Calculated properties

| formula | space group | theory | surface energy of the lowest termination of the easiest face [J/m²] | work function of the lowest termination of the easiest face [eV] |
|---|---|---|---|---|
| Hf2 N5 Y3 | R3̄m | r2SCAN | 1.36 | 1.56 |
| B18 Hf8 K1 | P6/mmm | r2SCAN | 0.65 | 2.30 |
| Sr2NiPdB2N2 | P-4m2 | PBEsol | 0.56 | 1.51 |
| Ba4Pt4CdZn2In | P222 | r2SCAN | 0.30 | 1.87 |